Calculated properties

crystal, symmetry, theory, average energy of a set of vacancies [eV]
magnesium ruthenium silicide MgRuSi, P-62m, r²SCAN, 1.19
ruthenium aluminum silicide Ru2AlSi, Fm-3m, r²SCAN, 2.17
Y2AlGeSi, Imm2, r²SCAN, 1.94
Ta2Co3IrGa2, P-4m2, r²SCAN, 1.06
Ti4Ru3 intermetallic, R-3, r²SCAN, 1.49
zirconium nickel silicide Zr3Ni6Si2, Im-3m, r²SCAN, 1.98
niobium nickel beryllium silicide Nb8NiBeSi2, P422, r²SCAN, 3.00
calcium yttrium germanide Ca2Y3Ge3, P63/mcm, PBEsol, 1.99